DFT results

## LiTa2SbO8 (Cmmm)
r2SCAN results
volume: 11.3 Å³/atom

## TaZnGa2 (I-4m2)
r2SCAN results
volume: 15.5 Å³/atom

## CaAu2In (P6_3/mmc)
r2SCAN results
volume: 22.2 Å³/atom

## Ca2Co5C4 (Fmmm)
r2SCAN results
volume: 10.7 Å³/atom

## TiMnIr2 (P4/mmm)
r2SCAN results
volume: 14.3 Å³/atom

## RbMnPdCl6 (Cm)
r2SCAN+U+rVV10 results
volume: 24.6 Å³/atom

## La2AgZn4In3 (P-4m2)
r2SCAN results
volume: 22.4 Å³/atom

## KCeB12 (Fm-3m)
r2SCAN results
volume: 10.3 Å³/atom

## Y2Ti3Ge4 (P2_1/c)
r2SCAN results
volume: 18.8 Å³/atom

## Hf3TaN (Pmn2_1)
r2SCAN results
volume: 17.6 Å³/atom

## Pu3As2O2 (C2/m)
r2SCAN results
volume: 20.2 Å³/atom

## Cs3WH7 (Fmm2)
r2SCAN results
volume: 19.0 Å³/atom

## samarium(III) selenite (Sm2(SeO3)3) (P-1)
r2SCAN results
volume: 15.1 Å³/atom

## CsTaMoO6 (Imma)
r2SCAN results
volume: 15.6 Å³/atom

## Sr3Ag2Bi3 (Cmcm)
r2SCAN+rVV10 results
volume: 30.8 Å³/atom

## francium chloride (FrCl) (Pm-3m)
r2SCAN+rVV10 results
volume: 36.3 Å³/atom

## CaPdAgSn (F-43m)
r2SCAN results
volume: 20.2 Å³/atom

## InCrSe2 (R3m)
r2SCAN results
volume: 22.8 Å³/atom

## Li2VHO2 (P-3m1)
r2SCAN results
volume: 8.6 Å³/atom

## BaAu3Ge (P4/nmm)
r2SCAN results
volume: 23.5 Å³/atom

## Fr2NaI (P4/mmm)
r2SCAN+rVV10 results
volume: 59.5 Å³/atom

## Ca2LaGa6 (P6/mmm)
r2SCAN results
volume: 23.3 Å³/atom

## Nb2IrSi2 (P4/mbm)
r2SCAN results
volume: 15.1 Å³/atom

## SrCaLa2Te4 (P2/m)
r2SCAN+rVV10 results
volume: 33.9 Å³/atom